melt-quenched amorphous InGaZnO₄ (quench rate 270 K/ps), O atom (bonded to 1 In and 2 Ga; 3.13 Å from the defect) at an O vacancy (charge 0; the missing O was bonded to 2 In and 1 Ga; nearest metals In at 1.0 Å, In at 2.2 Å, Ga at 2.9 Å, Ga at 3.4 Å and Zn at 3.7 Å) by LAK on r²SCAN geometries (remark: such values missed their lab check; a learned potential made the glass; the structure isn't a minimum in HSE06) -> quadrupole coupling C_Q of ¹⁷O 4.87 MHz